First-principles data

compound & space group & method & lowest ω_opt(Γ) (< 0 if imaginary) [cm^-1] \\
\hline
MgLaAg2Zn2 & P-3m1 & PBEsol & 56.88 \\